First-principles data

crystal  space group  case  functional  remark  result
CuPt-ordered InGaSb2  R3m  -  DFT (LDA)  -  E_form -0.1 eV atom⁻¹
BaSnTi2O6  I4mm, No. 107  -  DFT-PBE  doubtful  effective mass of electrons 1.06 mₑ
InGaS2  R3m, No. 160  2D sheet, 4 layers  PET-OMAD-S+D3(BJ) (machine-learned potential)  -  cleavage energy E_cl 0.5 J/m^2
Sr2TiSnO6  I4/m, No. 87  neutral Ti antisite on the Sr site, 30-atom cell  HSE03  -  theoretical maximum bandgap in the neighbourhood of the Fermi energy 1.964 eV; theoretical energy separation between the highest filled and lowest empty states 1.964 eV
NaLiY2Se4 (0 1 0) surface  C2/m, No. 12  10.1 Å film  HSE06@PBE  -  EA 2.7 eV
Cd2SeTe  R3m, No. 160  neutral Cd monovacancy (next to 3 Se and 1 Te), 28-atom cell  DFT-r2SCAN  -  average outward breathing displacement of the defect's nearest neighbours -0.113 Å; maximum host-atom displacement 0.302 Å
CdZnNb2O7  C2  -  DFT-PBE  -  average distance from Nb to its 4 nearest neighbors 1.885 Å
CuPt-ordered In2AsSb (11-20) surface  -  6.7 Å film  DFT-PBEsol  -  specific surface energy 0.5 J/m^2
RbBiO2 (0 0 1) surface  C2/c, No. 15  10.1 Å film  DFT-PBEsol  -  IP 4.4 eV
ZrTa2C3  P-3m1, No. 164  -  vdW-DF-cx  doubtful: it includes the strain energy of another functional's geometry  E_form -0.9 eV atom⁻¹
CdSnCl6  -  neutral Sn vacancy in a sheet, 32-atom cell  DFT-PBE  -  thickness excluding van der Waals radii 2.996 Å; average outward breathing displacement of the defect's nearest neighbours -0.278 Å; maximum host-atom displacement 0.532 Å
RuCo4  C2/m, No. 12  -  DFT-PBEsol  -  density of states within about 0.2 eV of the Fermi energy 1.492 states/eV per atom; spin polarization ratio near the Fermi energy -22.76 %; maximum local spin moment 1.431 μB
CdO  -  (110) slab, about 9 Å thick, with Cu for the outermost Cd  WC  doubtful  work function 5.8 eV
MoSTe  Cm, No. 8  2D sheet, 1 layer  HSE06@PBE  doubtful  EA 3.8 eV
MgCd2Zn3S3Se3  P31m, No. 157  -  r²SCAN+rVV10  -  effective mass of electrons 0.17 mₑ
CsKMnH6  F-43m  (110) surface, 6.0 Å film  DFT-PBE  -  theoretical E_gap 2.5 eV
TiWO5  Pmn21  (100) surface, 5.7 Å film  WC  -  EA 5.5 eV
GeSiO4  Pc  (010) surface, 7.1 Å film  DFT-PBEsol  -  IP 7.9 eV
rock-salt HfN  Fm-3m  (001) surface, 11.2 Å film  DFT-PBEsol  -  average nearest-neighbour interatomic distance 2.206 Å; vertical distance between the film's topmost and bottommost nuclei 9.147 Å; shortest interatomic distance 2.147 Å
TiNbO4  I-4m2  -  DFT-PBEsol  -  density of states within about 0.2 eV of the Fermi energy 0.585 states/eV per atom; spin polarization ratio near the Fermi energy 55.22 %; maximum local spin moment 0.391 μB
Ru2CoNi (1 1 0) surface  Pmmm, No. 47  6.3 Å film  DFT-r2SCAN  -  density of states within about 0.2 eV of the Fermi energy 1.048 states/eV per atom; spin polarization ratio near the Fermi energy 12.01 %; maximum local spin moment 1.786 μB
Al4B4N4As3P  P-6m2, No. 187  -  PBE+D4  doubtful: it includes the strain energy of another functional's geometry  energy of mixing ΔE_mix (reference states: AlBNAs and AlBNP, both in space group P-6m2) -3.559 meV per atom
AuScO2 (10-10) surface  P63/mmc, No. 194  11.2 Å film  WC  doubtful: it includes the strain energy of another functional's geometry  specific surface energy 0.9 J/m^2
Ca2NH  P-3m1, No. 164  neutral H monovacancy, 36-atom cell, from the pure elements  MACE-MPA-0 (machine-learned potential)  -  E_f 0.7 eV